* TiCrMnAl (F-43m): optB86b-vdW+SOC N(E) within ~0.2 eV of E<sub>F</sub> 1.066 states/eV per atom, maximum site-projected spin moment 2.232 Bohr magnetons, maximum absolute site-resolved orbital moment m<sub>orb</sub> 0.022 Bohr magnetons
* TaIr (I41/amd), (001) surface, 10.4 Å film: r2SCAN N(E) within ~0.2 eV of E<sub>F</sub> 0.735 states/eV per atom
* LaScRhSi<sub>2</sub> (1 0 0) (I-4m2), 6.2 Å thick layer: LDA N(E) within ~0.2 eV of E<sub>F</sub> 0.633 states/eV per atom
* TaIr<sub>4</sub>Al<sub>5</sub> (P4/mmm): HSE06 N(E) within ~0.2 eV of E<sub>F</sub> 0.150 states/eV per atom
* Fe<sub>4</sub>Pt<sub>5</sub>Ni<sub>4</sub> (1 0 1) (I4/m), 10.3 Å thick layer: PBEsol N(E) within ~0.2 eV of E<sub>F</sub> 1.047 states/eV per atom, spin polarization near the Fermi level -60.48 %, maximum site-projected spin moment 3.106 Bohr magnetons
* Ti<sub>5</sub>In (0 1 0) (Amm2), 5.9 Å thick layer: r2SCAN+D3(BJ) (remark: doubtful: the cells may differ in a second way, such as a distortion that only some of them made, so their differences needn't come from the stated change) N(E) within ~0.2 eV of E<sub>F</sub> 1.435 states/eV per atom
* YWO<sub>4</sub> (0 1 0) (Cmmm), 6.9 Å thick layer: HSE06 N(E) within ~0.2 eV of E<sub>F</sub> 0.430 states/eV per atom
* Ti<sub>2</sub>Pt (1 0 0) (I4/mmm), 6.3 Å thick layer: HSE06 N(E) within ~0.2 eV of E<sub>F</sub> 0.579 states/eV per atom
* La<sub>2</sub>Ni<sub>2</sub>Ga (1 0 0) (P4/mbm), 10.8 Å thick layer: HSE06 N(E) within ~0.2 eV of E<sub>F</sub> 0.626 states/eV per atom
* TiNiSi (P-62m): HSE06 N(E) within ~0.2 eV of E<sub>F</sub> 0.387 states/eV per atom
* CaNi<sub>2</sub>In<sub>2</sub> (1 0 0) (I4/mmm), 8.6 Å thick layer: v2-sregTM N(E) within ~0.2 eV of E<sub>F</sub> 0.675 states/eV per atom
* AuSn<sub>4</sub>, thin film exposing the (001) face, approx. thickness 10 Å, Ag instead of the outermost Sn: r2SCAN N(E) within ~0.2 eV of E<sub>F</sub> 0.434 states/eV per atom
* Y4Au5In (P4/mmm), (110) surface, 10.0 Å film: HSE03 N(E) within ~0.2 eV of E<sub>F</sub> 0.646 states/eV per atom
* Ir<sub>5</sub>CoAl<sub>4</sub>, thin film exposing the (110) face, ~8 Å thick: HISS N(E) within ~0.2 eV of E<sub>F</sub> 0.262 states/eV per atom, spin polarization near the Fermi level 12.58 %, maximum site-projected spin moment 2.572 Bohr magnetons
* SrAu<sub>2</sub>Sn<sub>2</sub> (P2<sub>1</sub>/m): PBEsol (remark: doubtful) N(E) within ~0.2 eV of E<sub>F</sub> 0.438 states/eV per atom
* MgTi2Nb (P4/mmm), (110) surface, 9.3 Å film: optB88-vdW N(E) within ~0.2 eV of E<sub>F</sub> 1.446 states/eV per atom
* ScPt<sub>2</sub>In (1 1 0) (P4/mmm), 7.3 Å thick layer: PBEsol N(E) within ~0.2 eV of E<sub>F</sub> 0.355 states/eV per atom
* tetragonal triuranium silicide (1 0 1), 4.8 Å thick layer: PBEsol N(E) within ~0.2 eV of E<sub>F</sub> 2.774 states/eV per atom
* Sc2CoSi2 (P4/mbm), (100) surface, 12.2 Å film: r2SCAN N(E) within ~0.2 eV of E<sub>F</sub> 0.665 states/eV per atom
* Ta7Mo (I4/mmm), (100) surface, 11.5 Å film: r2SCAN+rVV10 N(E) within ~0.2 eV of E<sub>F</sub> 1.172 states/eV per atom
* NiCu<sub>3</sub>Al<sub>3</sub> (11-20) (R3m), 4.0 Å thick layer: HSEsol N(E) within ~0.2 eV of E<sub>F</sub> 0.462 states/eV per atom
* Ba3LaS4 (P2/c), (110) surface, 11.1 Å film: vdW-DF3-opt1 N(E) within ~0.2 eV of E<sub>F</sub> 0.337 states/eV per atom
* FeCo<sub>3</sub>Pt (0 1 0) (P2<sub>1</sub>/m), 7.2 Å thick layer: EV93 N(E) within ~0.2 eV of E<sub>F</sub> 0.986 states/eV per atom, spin polarization near the Fermi level -72.94 %, maximum site-projected spin moment 3.044 Bohr magnetons
* Y<sub>2</sub>PdGa<sub>2</sub> (C2/m): r2SCAN+SOC N(E) within ~0.2 eV of E<sub>F</sub> 0.597 states/eV per atom
* Ir4PtAl5 (P4/mmm), (110) surface, 4.1 Å film: r2SCAN N(E) within ~0.2 eV of E<sub>F</sub> 0.568 states/eV per atom
* Pd<sub>2</sub>Sn<sub>3</sub> (0001) (P6<sub>3</sub>/mmc), 13.0 Å thick layer: HISS (remark: doubtful) N(E) within ~0.2 eV of E<sub>F</sub> 0.356 states/eV per atom
* Sc2O (I41/amd), (110) surface, 10.8 Å film: r2SCAN N(E) within ~0.2 eV of E<sub>F</sub> 0.770 states/eV per atom
* Co<sub>5</sub>GeSi<sub>4</sub> (P4/m): r2SCAN+rVV10 N(E) within ~0.2 eV of E<sub>F</sub> 0.620 states/eV per atom
* Sc<sub>2</sub>Ni<sub>2</sub>Si (0 1 0) (C2/c), 5.0 Å thick layer: AM05 N(E) within ~0.2 eV of E<sub>F</sub> 0.820 states/eV per atom
* Pt<sub>5</sub>NiGeSi<sub>2</sub> (1 0 0) (I-4m2), 5.8 Å thick layer: vdW-DF2 (remark: doubtful: the cell's symmetry or starting geometry may have kept it from a lower structure) N(E) within ~0.2 eV of E<sub>F</sub> 0.411 states/eV per atom
* Mg<sub>4</sub>AuZn<sub>3</sub> (R-3m): HSE06 N(E) within ~0.2 eV of E<sub>F</sub> 0.260 states/eV per atom
* Mg<sub>4</sub>Ag<sub>3</sub> (I4/mmm): HSE06 N(E) within ~0.2 eV of E<sub>F</sub> 0.242 states/eV per atom